Computed values

Q: What does harmonic transition-state theory on RPBE//rev-vdW-DF2 give for CH₃C(CH₂)(CH₃)N(ads) → CH₃C(CH₂)CH₃(ads) + N(ads) on the Mo(110) surface?
A: The log10 of the rate constant of the forward reaction in s⁻¹ at 200 °C is 6.7, the log10 of the rate constant of the forward reaction in s⁻¹ at 300 °C is 7.8, the log10 of the rate constant of the forward reaction in s⁻¹ at 400 °C is 8.7 and the log10 of the backward rate constant in site⁻¹ s⁻¹ at 300 °C and unit coverages is 3.4.

Task: estimate the harmonic transition-state theory on rev-vdW-DF2 result for the reaction CHCCHCHCCHC* → CCHCHCCHC* + CH* on Ru(10-11) (remark: this method missed its lab check on barriers; no saddle, as the path falls straight to the products).
Answer: log10 of the rate constant of the forward reaction in s⁻¹ at 200 °C 10.4, log10 of the rate constant of the forward reaction in s⁻¹ at 300 °C 10.8, log10 of the rate constant of the forward reaction in s⁻¹ at 400 °C 11.1 and log10 of the backward rate constant in site⁻¹ s⁻¹ at 300 °C and unit coverages -0.7

Q: What does harmonic transition-state theory on optB88-vdW//rev-vdW-DF2 give for AlHF(ads) → AlF(ads) + H(ads) on the Ir(111) surface (remark: the same calculation in rev-vdW-DF2 missed its lab check on barriers; a bond is so stretched that an adsorbate may be little more than its pieces; no saddle was found on the path)?
A: The log10 of the rate constant of the forward reaction in s⁻¹ at 200 °C is 11.6, the log10 of the rate constant of the forward reaction in s⁻¹ at 300 °C is 12.0 and the log10 of the rate constant of the forward reaction in s⁻¹ at 400 °C is 12.3.

Q: What does harmonic transition-state theory on r²SCAN+rVV10//rev-vdW-DF2 give for CHCHCCHC* + O* → CCHCCHC* + OH* on Rh(111) (remark: the same calculation in rev-vdW-DF2 missed its lab check on barriers; the slab's lower magnetic state isn't used)?
A: The log10 of the forward reaction rate per site in s⁻¹ at unit coverages and 200 °C is -4.5, the log10 of the forward reaction rate per site in s⁻¹ at unit coverages and 300 °C is -1.4, the log10 of the forward reaction rate per site in s⁻¹ at unit coverages and 400 °C is 0.8 and the log10 of the backward rate constant in site⁻¹ s⁻¹ at 300 °C and unit coverages is 2.7.